Compound; Symmetry; System; Theory; Remark; Result
ZrVW; P4/nmm; on the lattice of TiVW; PBEsol; -; "density of states within about 0.2 eV of the Fermi energy 1.111 states/eV per atom; free-carrier plasma energy averaged over all directions 5.764 eV; basal-plane Drude plasma energy ħω_p 6.305 eV; free-carrier plasma energy in the c direction 4.493 eV; mean ρ0 × λ over crystal directions 6.339 10⁻¹⁶ Ω m²; basal-plane ρλ 5.285 10⁻¹⁶ Ω m²"
Ba2GeSe4; Ama2, No. 40; -; HISS; -; calculated smallest direct gap 3.288 eV
Al4RhBaSi2; P4/mmm, No. 123; -; r2SCAN; -; E_f -0.57 eV/atom
WYN3; R3c, No. 161; under uniaxial strain of -1% in the [11-20] direction; r2SCAN; -; "lowest optical-branch frequency at the BZ center (negative for an imaginary mode) 112.4 1/cm; mean clamped-ion dielectric constant 10.83; static refractive index n(0) averaged over directions 3.291"
Mo4ZrNb; F-43m, No. 216; -; MACE-MPA-0 (machine-learned potential); -; volume 17.6 Å³ per atom
CrAu5; Cmmm; -1.5% biaxial strain in the (001) plane; HSE06; -; net magnetic moment μ 0.00 Bohr magnetons per atom
K3InI4; I4/mmm; +3% uniaxial strain along [100]; LDA; -; calculated band gap Eg 2.23 eV
ZnHgBe2Te4; Cm, No. 8; -; HSE06; -; calculated band gap Eg 1.81 eV
ordered GaP0.5Sb0.5; Pmn2_1, No. 31; -; PBEsol; -; volume 23.9 Å³ per atom
Na3ZnF6; R3; -; BEEF-vdW; doubtful: the average over energy may be far from the value at the Fermi level itself, and can even change the other way; density of states within about 0.2 eV of the Fermi energy 1.168 states/eV per atom
InScO3; R-3, No. 148; -; PET-MAD-S 1.6 (machine-learned potential); -; "lowest optical-branch frequency at the BZ center (negative for an imaginary mode) 148.7 1/cm; Tr(κL)/3 at room temperature 12.25 W m⁻¹ K⁻¹; in-plane (⊥ c) lattice thermal conductivity at room temperature 11.69 W m⁻¹ K⁻¹; c-axis phonon thermal conductivity κph at room temperature 13.38 W m⁻¹ K⁻¹; isotropic average of the lattice thermal conductivity tensor at room temperature in the absence of isotopic disorder 12.26 W m⁻¹ K⁻¹"
Al3NiMn2; P4/mmm, No. 123; -; PBEsol+SOC; -; net magnetic moment μ 0.70 Bohr magnetons per atom
MgV2O6; C2/m; -; PET-OMat-S (machine-learned potential); -; lowest optical-branch frequency at the BZ center (negative for an imaginary mode) 91.69 1/cm
SnGaTi4; P-6m2, No. 187; -; r2SCAN; -; "lattice parameter along the a axis 4.622 Å; lattice constant c 5.552 Å; crystal density 6.141 g cm⁻³; average nearest-neighbor distance 2.690 Å"
CoPtO2; R-3m, No. 166; -; r2SCAN+rVV10; -; density of states within about 0.2 eV of the Fermi energy 0.112 states/eV per atom
TiHfP; P-62m, No. 189; -; WC; -; volume 15.8 Å³ per atom